Calculated properties

Crystal & Space group & expt. & Theory & Result \\
\hline
Lu6TcO12 & R-3, rhombohedral & - & r²SCAN & crystal density 9.14 g/cm^3; energy relative to the most stable decomposition products 1 meV per atom; cohesive energy E_c 6.82 eV atom⁻¹ \\
Sc2NbC3 & Immm, orthorhombic & - & r²SCAN & crystal density 5.04 g/cm^3; energy relative to the most stable decomposition products 78 meV per atom; cohesive energy E_c 6.84 eV atom⁻¹; density of states at the Fermi energy 0.37 per eV per atom \\
SnTa2O6 & Pc & - & r²SCAN & crystal density 7.94 g/cm^3; cohesive energy E_c 6.66 eV atom⁻¹ \\
Na2B4O7 & I41cd, tetragonal & Na2B4O7 (amorphous): density = 2.367 g/cm³ & r²SCAN & crystal density 2.58 g/cm^3; energy relative to the most stable decomposition products -3 meV per atom; cohesive energy E_c 6.13 eV atom⁻¹ \\
huntite (CaMg3(CO3)4) & - & density = 2.87 g/cm³ (huntite, calculated from X-ray cell) & r²SCAN & crystal density 2.89 g/cm^3; energy relative to the most stable decomposition products 5 meV per atom; cohesive energy E_c 5.85 eV atom⁻¹ \\
KHgC4 & P6/mmm, hexagonal & - & r²SCAN & crystal density 4.40 g/cm^3; energy relative to the most stable decomposition products -4 meV per atom; cohesive energy E_c 5.41 eV atom⁻¹; density of states at the Fermi energy 0.24 per eV per atom \\
ScMgRuB6 & Pbam, orthorhombic & - & r2SCAN+rVV10 & crystal density 4.67 g/cm^3; energy relative to the most stable decomposition products -28 meV per atom; cohesive energy E_c 6.19 eV atom⁻¹; density of states at the Fermi energy 0.12 per eV per atom \\
NaHg5 & P6/mmm & - & r²SCAN & crystal density 11.30 g/cm^3; energy relative to the most stable decomposition products 0 meV per atom; cohesive energy E_c 0.72 eV atom⁻¹; density of states at the Fermi energy 0.35 per eV per atom \\
Nb3GaC & Cmcm & - & r²SCAN & crystal density 8.05 g/cm^3; energy relative to the most stable decomposition products -26 meV per atom; cohesive energy E_c 6.53 eV atom⁻¹; density of states at the Fermi energy 0.46 per eV per atom \\
ordered KNa4.5Li0.5AlAs3 & P1, triclinic & - & r²SCAN & crystal density 2.77 g/cm^3; energy relative to the most stable decomposition products 50 meV per atom; cohesive energy E_c 2.49 eV atom⁻¹ \\
CrB4O6N & P63mc, hexagonal & - & r2SCAN+U & crystal density 3.61 g/cm^3; energy relative to the most stable decomposition products 9 meV per atom \\
KPrSnSe3 & P3m1 & - & r2SCAN+rVV10 & crystal density 4.92 g/cm^3; energy relative to the most stable decomposition products 41 meV per atom \\
BeSiS3 & I-42d, tetragonal & - & r²SCAN & crystal density 2.44 g/cm^3; cohesive energy E_c 4.35 eV atom⁻¹ \\
VSi2 & F222, orthorhombic & VSi2 (CrSi2 type, P6222): density = 4.71 g/cm³ (X-ray density) & r²SCAN & crystal density 4.74 g/cm^3; energy relative to the most stable decomposition products 29 meV per atom; cohesive energy E_c 5.10 eV atom⁻¹; density of states at the Fermi energy 0.48 per eV per atom \\
TaRh2GaGe4 & P-4n2, tetragonal & - & GGA-PBEsol & crystal density 9.84 g/cm^3; energy relative to the most stable decomposition products 120 meV per atom; density of states at the Fermi energy 0.34 per eV per atom \\
C15 TaCr2 & - & TaCr2 (phase not stated): density = 11.23 g/cm³ (X-ray density) & r2SCAN+rVV10 & crystal density 11.64 g/cm^3; energy relative to the most stable decomposition products 44 meV per atom; cohesive energy E_c 5.24 eV atom⁻¹; density of states at the Fermi energy 0.81 per eV per atom \\
OsIr4Ga6Ge2 & I4122, tetragonal & - & r²SCAN & crystal density 12.73 g/cm^3; cohesive energy E_c 5.09 eV atom⁻¹; density of states at the Fermi energy 0.058 per eV per atom \\
NaCa2ScO4 & I4/mmm, tetragonal & - & r²SCAN & crystal density 3.49 g/cm^3; cohesive energy E_c 5.69 eV atom⁻¹ \\
LuMn4Be10SiAs9 & Cm, monoclinic & - & r²SCAN & crystal density 5.00 g/cm^3; energy relative to the most stable decomposition products 86 meV per atom; cohesive energy E_c 3.73 eV atom⁻¹ \\
AlSiSe & R-3m, rhombohedral & - & r2SCAN+D4 & crystal density 3.01 g/cm^3 \\
NaZn2Cr2O10H3 & C2/m & NaZn2Cr2O10H3 (phase not stated): density = 3.24 g/cm³ (specific gravity) & r2SCAN+rVV10 & crystal density 3.75 g/cm^3; energy relative to the most stable decomposition products -29 meV per atom; cohesive energy E_c 4.34 eV atom⁻¹ \\
NaAlF4 & Cmcm & - & r²SCAN & crystal density 2.96 g/cm^3; energy relative to the most stable decomposition products 2 meV per atom; cohesive energy E_c 4.97 eV atom⁻¹ \\
TmAsS & Pnma, orthorhombic & - & r²SCAN & crystal density 7.68 g/cm^3; energy relative to the most stable decomposition products -39 meV per atom; density of states at the Fermi energy 0.01 per eV per atom \\
ScInTeSe & R3m, rhombohedral & - & r²SCAN & crystal density 5.39 g/cm^3; energy relative to the most stable decomposition products 78 meV per atom; cohesive energy E_c 3.97 eV atom⁻¹ \\